DFT results

According to PW91, Sn3Si (P-4m2) (remark: doubtful: it includes the strain energy of another functional's geometry) has a mixing energy relative to Si and Sn in the Fd-3m structure of 110.1 meV per atom.

According to DFT-PBE, zinc-blende Sn0.5Si0.5 has a mixing energy relative to Si and Sn in the Fd-3m structure of 150.5 meV per atom.